DFT results

[GGA-PBEsol] H-covered Si(001)-2×1, band of the symmetric B-H stretch of BH2 bonded to Ge and Si (one mode per cell) at the reacting site after the step BH3(g) + H* → BH2* + H2(g) (at a surface Ge atom next to Si), 2.4 nm² cell (remark: the product may have lower forms): mean length of the stretching bonds = 1.210 Å
[GGA-PBEsol] α-cristobalite SiO2(101) with 4.9 single silanols per nm², band of the O-H stretch of hydrogen-bonded OH bonded to Si (one mode per cell) at the reacting site after the step O-MoCl4* + H2O → O-MoCl3(OH)* + HCl (earlier: MoCl5 binds at O-H and loses Cl as HCl), 1.6 nm² cell (remark: the product may have lower forms): mean length of the stretching bonds = 0.988 Å